Calculated properties

Al2Ge2O7 (C2/c) by r2SCAN meta-GGA => magnetic moment per atom 0.00 μB per atom
Ti$_{36}$In$_{18}$N$_{17}$F (P-3m1), nonmagnetic calculation by r2SCAN meta-GGA => formation energy per atom -1.19 eV/atom
LaMg$_8$Al$_4$ (I4/mmm) by r2SCAN meta-GGA => average energy of a set of vacancies 0.87 eV
BaBiSb (P2$_1$/m) by r2SCAN+rVV10 => magnetic moment per atom 0.00 μB per atom